| Compound | Case | Method | min. Zn-Al interatomic distance, d_min [Å] | min. Zn-Sc interatomic distance, d_min [Å] | Additional expansion perpendicular to the boundary plane vs. the clean boundary [Å] |
|---|---|---|---|---|---|
| Zn substituting for Al at the Σ5 (210)[001] symmetric tilt grain boundary in L12 Al3Sc | 0.89 solute atoms per nm² | r2SCAN | 2.50 | 2.84 | -0.04 |